Simulation summary

At the r²SCAN+rVV10 level, Cs$_{3}$Ag$_{2}$O$_{4}$ (cesium silver oxide) [Cmcm] shows a calculated direct band gap of 0.89 eV. At the r2SCAN level, MnPdAu [Cmmm] shows a crystal density of 12.63 g/cm^3, an energy relative to competing phases of 16 meV atom⁻¹, a cohesive energy of 3.98 eV atom⁻¹ and a DOS at the Fermi level of 0.20 per eV per atom. According to r2SCAN, Hg$_{2}$Pd$_{3}$TiSe$_{6}$ (mercury palladium titanium selenide) [P$\bar{3}$m1] has a volume per atom of 21.4 Å^3/atom. According to r2SCAN, intermetallic VWMo (0 1 0) [Fmm2] has a surface energy of 3.16 J m-2. According to PBE, ZrIr$_{3}$B (zirconium iridium boride) [Pm$\bar{3}$m] has a magnetic moment per atom of 0.00 Bohr magnetons per atom. According to r2SCAN, SrAu$_{2}$Ge$_{2}$ (strontium gold germanide) [P4/nmm] has an E$_{f}$ of -0.51 eV atom⁻¹. According to HSE06, aurous chloride [Cmcm] has a calculated direct band gap of 4.15 eV. According to HSE06 with spin-orbit coupling, TlLuS$_{2}$ (thallium lutetium sulfide) [R$\bar{3}$m] has an E$_{g}$,dir − E$_{g}$ (HSE06+SOC) of 1.55 eV and a HSE06 energy gap without minus with spin-orbit interaction of 0.15 eV. According to r2SCAN, intermetallic Tm$_{2}$Pd$_{2}$In [P4/mbm] (remark: 4f moments left out) has a magnetic moment per atom of 0.00 Bohr magnetons per atom. At the r2SCAN level, CaFe$_{4}$As$_{2}$ (calcium iron arsenide) [Cmmm] shows a crystal density of 5.87 g/cm^3, an energy relative to competing phases of 99 meV atom⁻¹, a cohesive energy of 4.10 eV atom⁻¹ and a DOS at the Fermi level of 0.66 per eV per atom. According to r2SCAN, SnMo4O6 [P4/mbm] has an E$_{f}$ of -1.72 eV atom⁻¹. At the r2SCAN level, YB$_{9}$ (yttrium boride) [P$\bar{3}$m1] (non-spin-polarized) shows an E$_{f}$ of -0.22 eV atom⁻¹. According to r²SCAN+U+rVV10, KVI₃ [Fddd] has an E$_{f}$ of -1.06 eV atom⁻¹. At the r2SCAN level, NaLiTe (sodium lithium telluride) [P6$_{3}$/mmc] shows an elastic shear modulus of 15 GPa and an elastic modulus of 37 GPa. According to r2SCAN, FK$_{3}$Mn$_{2}$P$_{2}$ [P4/nmm] has an E$_{f}$ of -1.23 eV atom⁻¹. According to HSEsol, K$_{2}$CuRhCl$_{6}$ (potassium copper rhodium chloride) [Fm$\bar{3}$m] (non-spin-polarized) has an E$_{f}$ of -1.32 eV atom⁻¹. At the r²SCAN+rVV10 level, KNi$_{2}$Te$_{2}$ (potassium nickel telluride) [I4/mmm] shows a bulk modulus of 41 GPa, an elastic shear modulus of 23 GPa and an elastic modulus of 58 GPa. At the r²SCANh level, Ba$_{3}$S$_{7}$SnTe [P6$_{3}$] shows a magnetic moment per atom of 0.00 Bohr magnetons per atom. At the r²SCAN+rVV10 level, RbF·H$_{2}$O [Pnma] shows a calculated electronic band gap of 6.31 eV. According to HSE06, AgTaS$_{2}$ (silver tantalum sulfide) [P6$_{3}$/mmc] has a magnetic moment per atom of 0.00 Bohr magnetons per atom. At the r2SCAN level, ordered ScMg$_{1.5}$Zn$_{3.5}$ [P$\bar{3}$m1] shows a crystal density of 5.04 g/cm^3, an energy relative to competing phases of 22 meV atom⁻¹, a cohesive energy of 2.22 eV atom⁻¹ and a DOS at the Fermi level of 0.51 per eV per atom. At the r²SCAN+U level, Ca$_{2}$MnO$_{6}$Te [R$\bar{3}$] shows a crystal density of 4.84 g/cm^3 and an energy relative to competing phases of 28 meV atom⁻¹. At the HSE06 level, Mg2HfTiO6 [R3] shows a calculated direct band gap of 5.57 eV. According to r2SCAN, In$_{2}$GaF$_{5}$ (indium gallium fluoride) [P4/mmm] has a magnetic moment per atom of 0.00 Bohr magnetons per atom. At the r2SCAN level, MgRh2Zn [Fm-3m] shows a crystal density of 8.80 g/cm^3, an energy relative to competing phases of 1 meV atom⁻¹, a cohesive energy of 3.97 eV atom⁻¹ and a DOS at the Fermi level of 0.48 per eV per atom. At the PBE level, intermetallic SrCaRh [Pnma] shows a crystal density of 4.56 g/cm^3, a cohesive energy of 3.34 eV atom⁻¹ and a DOS at the Fermi level of 0.59 per eV per atom. At the PBE level, intermetallic Sc$_{3}$Nb$_{2}$Ni$_{15}$ [R$\bar{3}$m] shows an E$_{f}$ of -0.40 eV atom⁻¹. According to r2SCAN, Cr$_{3}$FeB$_{2}$ (chromium iron boride) [F222] has a calculated electronic band gap of 0.00 eV. According to HSE06, AsCs$_{2}$F$_{5}$ [Cmcm] has a calculated electronic band gap of 6.53 eV. According to r²SCAN+rVV10, CaFeO2(OH) [P-3m1] has a maximum local magnetic moment of 3.56 Bohr magnetons, a J$_{s}$ of 0.00 T and a min(E$_{non}$-FM) − E$_{FM}$ of -181 meV per magnetic atom. According to r²SCAN+U, BaLaTi$_{2}$O$_{6}$ (barium lanthanum titanium oxide) [Fm$\bar{3}$m] has a crystal density of 6.20 g/cm^3 and a DOS at the Fermi level of 0.197 per eV per atom. According to PBE, ZrCoBi [F-43m] has an E$_{f}$ of -0.43 eV atom⁻¹.